| formula | case | functional | remark | intrinsic coercive field from the maximum slope of the switching path, forward [MV/cm] | intrinsic switching field from the maximum slope of the energy path, backward [MV/cm] |
|---|---|---|---|---|---|
| polar orthorhombic (Pca21) HfO2 | (001) film, -1% biaxial strain, homogeneous switching with exchange of the polar and spacer layers | LDA | the same calculation in r2SCAN+rVV10 missed its lab check; real films switch at far lower fields | 19.5 | 19.6 |
| polar orthorhombic ZrO2 (space group 29) with cation-site Mg at 3.12% and compensating O vacancies on 1.56% of the O sublattice | (111) layer under equibiaxial strain of -2%, one Zr31MgO63 special quasi-random cell, domain-wall-free switching through Pbcm with oxygen displaced across the cation layers | PBEsol | the same calculation in r2SCAN+rVV10 missed its lab check; real films switch at far lower fields | 13.5 | 13.8 |
| wurtzite GaN with Ti on 18.8% of the cation sites and compensating vacancies on 6.25% of the cation sites | stress-free, one quasi-random Ga36Ti9N48 cell, uniform polarization reversal through the layered hexagonal structure | r²SCAN+rVV10 | this method missed its lab check; real films switch at far lower fields | 29.0 | 18.0 |
| polar orthorhombic (Pca21) HfO2 with Te on 6.25% of the cation sites | stress-free, one quasi-random Hf30Te2O64 cell, uniform polarization reversal with the polar and spacer layers swapping roles | PBEsol | the same calculation in r2SCAN+rVV10 missed its lab check; real films switch at far lower fields | 15.3 | 15.3 |
| wurtzite GaN co-doped with Mg (16.7% of cation sites) and Si (16.7% of cation sites) | stress-free, single Ga32Mg8Si8N48 special quasirandom structure, collective polarization reversal through the hexagonal-BN-like intermediate | PBEsol | the same calculation in r2SCAN+rVV10 missed its lab check; real films switch at far lower fields | 40.2 | 41.6 |
| polar orthorhombic ZrO2 (space group 29) with cation-site Gd at 6.25% and compensating O vacancies on 1.56% of the O sublattice | (111) film, +2% biaxial strain, Zr30Gd2O63 SQS cell, homogeneous polarization switching via the tetragonal phase | PBEsol | the same calculation in r2SCAN+rVV10 missed its lab check; the tetragonal structure is distorted; real films switch at far lower fields | 7.9 | 7.1 |
| Ti-substituted Pca2₁ ZrO2, 9.38% of cation sites | fully relaxed, one Zr29Ti3O64 SQS, uniform switching through the tetragonal P4_2/nmc structure | PBEsol | the same calculation in r2SCAN+rVV10 missed its lab check; real films switch at far lower fields | 7.0 | 9.6 |
| Ti-substituted Pca2₁ Hf0.5Zr0.5O2, 6.25% of cation sites | (001) epitaxial film, biaxial strain of -2%, alloy modelled by one Hf15Zr15Ti2O64 SQS, spatially uniform switching where the spacer layers turn polar and the polar layers turn into spacers | LDA | the same calculation in r2SCAN+rVV10 missed its lab check; real films switch at far lower fields | 15.1 | 15.4 |
| polar orthorhombic (Pca21) Hf0.5Zr0.5O2 with La on 6.25% of the cation sites and compensating vacancies on 1.56% of the O sites | (001) film at -2% biaxial strain, one quasi-random Hf15Zr15La2O63 cell, uniform polarization reversal with the polar and spacer layers swapping roles | r2SCAN | the same calculation in r2SCAN+rVV10 missed its lab check; real films switch at far lower fields | 11.3 | 4.6 |
| Y,Ta-codoped polar orthorhombic ZrO2 (Pca2₁) with 6.25% Y and 6.25% Ta on the cation sites | (001) epitaxial film, biaxial strain of -2%, alloy modelled by one Zr28Y2Ta2O64 SQS, spatially uniform switching where the spacer layers turn polar and the polar layers turn into spacers | LDA | the same calculation in r2SCAN+rVV10 missed its lab check; real films switch at far lower fields | 9.2 | 10.0 |
| polar orthorhombic (Pca21) HfO2 with Si on 3.12% of the cation sites and uncompensated vacancies on 3.12% of the O sites | stress-free, one quasi-random Hf31SiO62 cell, uniform polarization reversal with the polar and spacer layers swapping roles | r2SCAN | the same calculation in r2SCAN+rVV10 missed its lab check; real films switch at far lower fields | 17.4 | 10.5 |
| wurtzite-structure GaN with 50% of its cation sites occupied by Sc | (0001) film, +1% biaxial strain, Ga24Sc24N48 SQS cell, homogeneous polarization switching via the h-BN-like structure | PBEsol | the same calculation in r2SCAN+rVV10 missed its lab check; real films switch at far lower fields | 11.5 | 11.4 |
| polar orthorhombic (Pca21) HfO2 with Zr on 25% of the cation sites, with the dopants filling adjacent cation planes in turn, normal to the polar phase's c axis | stress-free, Hf24Zr8O64 cell, uniform polarization reversal with oxygen crossing the cation planes, through Pbcm | LDA | the same calculation in r2SCAN+rVV10 missed its lab check; real films switch at far lower fields | 17.2 | 17.2 |
| Ge-substituted Pca2₁ ZrO2, 6.25% of cation sites | (001) layer under equibiaxial strain of -2%, one Zr30Ge2O64 special quasi-random cell, domain-wall-free switching through Pbcm with oxygen displaced across the cation layers | r²SCAN+rVV10 | this method missed its lab check; real films switch at far lower fields | 13.5 | 13.8 |
| polar orthorhombic ZrO2 (space group 29) with cation-site Sr at 3.12% and compensating O vacancies on 1.56% of the O sublattice | (111) epitaxial film, biaxial strain of +1%, alloy modelled by one Zr31SrO63 SQS, spatially uniform switching where the spacer layers turn polar and the polar layers turn into spacers | r²SCAN+rVV10 | this method missed its lab check; real films switch at far lower fields | 8.0 | 7.5 |
| wurtzite-structure Al0.67Sc0.33N with 8.33% of its cation sites occupied by Ga | (0001) film, +1% biaxial strain, Al28Sc16Ga4N48 SQS cell, homogeneous polarization switching via the h-BN-like structure | r²SCAN+rVV10 | this method missed its lab check; real films switch at far lower fields | 18.8 | 18.8 |